Simulation summary

Within r2SCAN on r2SCAN+rVV10 geometries, a surface O atom (bonded to 2 Al; 4.8 Å below the adsorbate-free surface's top heavy atom) beside reacted Mo(NMe2)4 (turned into C8H25MoN4 (with H from the slab, on O)) on amorphous Al2O3 with 7.2 OH groups/nm² (coverage 0.90 per nm²) (remark: one small patch, and a learned potential made the glass; the surface is metastable, as it has a lower form; other products may be lower) is found to have a ground-state partial charge on O from Bader analysis of -1.64 e and a final-state Bader charge of O, including the core-hole charge of -0.91 e.
A surface O atom (bonded to H and In, and to Al of the adsorbate; 0.4 Å above the adsorbate-free surface's top heavy atom) beside the adsorbed product of the step O-AlMeCl* + H2O → O-AlCl(OH)* + CH4 (earlier: AlMe2Cl monomer binds at O-H and loses Me as CH4) on amorphous InGaZnO4 with 6.9 OH groups/nm² (coverage 0.86 per nm²) was studied in r2SCAN on r2SCAN+rVV10 geometries (remark: one small patch, and a learned potential made the glass; the surface is metastable, as it has a lower form; the product may have lower forms), where its ground-state partial charge on O from Bader analysis equals -1.42 e and its final-state Bader charge of O, including the core-hole charge equals -0.88 e.
An O atom (in C3H11HfO3Si; bonded to Si and Hf) of the adsorbed product of the step Hf-O-H* + SiMe3(NMe2) → Hf-O-SiMe3* + HNMe2 (earlier: HfCl4 binds at O-H and loses Cl as HCl, then H2O replaces the grafted group's Cl with OH, releasing HCl (three times)) on α-cristobalite SiO2(101) surface with 4.9 single silanol groups per nm² (coverage 0.61 per nm²) was studied in r2SCAN on r2SCAN+rVV10 geometries (remark: the product may have lower forms), where its ground-state partial charge on O from Bader analysis equals -1.43 e, its final-state Bader charge of O, including the core-hole charge equals -0.82 e and its ΔN_Bader of the adsorbate (core-hole state minus ground state, overestimates charge transfer) equals 0.15.
Within r2SCAN meta-GGA, iridium incorporated on the zirconium sublattice in m-ZrO2 (charge -1) is found to have a ⟨q_Bader⟩ over 2 O atoms at 2.0 Å from the defect centre of -1.17 e, a ⟨q_Bader⟩ over 2 O atoms at 2.1 Å from the defect centre of -1.23 e, a ⟨q_Bader⟩ over 2 O atoms at 2.2 Å from the defect centre of -1.27 e, an O Bader charge (one atom, 2.9 Å from the defect center) of -1.30 e, a Zr Bader charge (one atom, 3.1 Å from the defect center) of 2.65 e and a Zr Bader charge (one atom, 3.3 Å from the defect center) of 2.65 e.
A surface O atom (bonded to H and Hf, and to Hf of the adsorbate; 1.5 Å below the adsorbate-free surface's top heavy atom) beside the adsorbed product of the step O-H* + HfCl4 → O-HfCl3* + HCl on amorphous HfO2 with 6.7 OH per nm² (coverage 0.84 per nm²) was studied in r2SCAN on r2SCAN+rVV10 geometries (remark: one small patch, and a learned potential made the glass; the product may have lower forms), where its ground-state partial charge on O from Bader analysis equals -1.35 e and its final-state Bader charge of O, including the core-hole charge equals -0.84 e.
A surface O atom (bonded to H and Ga; accepting 2 H bonds from O; 0.6 Å below the surface's top heavy atom; one of 2 alike) of hydroxylated β-Ga2O3(010) surface with 5.8 terminal and 5.8 bridging OH groups per nm² was studied in r2SCAN on r2SCAN+rVV10 geometries, where its ground-state partial charge on O from Bader analysis equals -1.32 e and its final-state Bader charge of O, including the core-hole charge equals -0.80 e.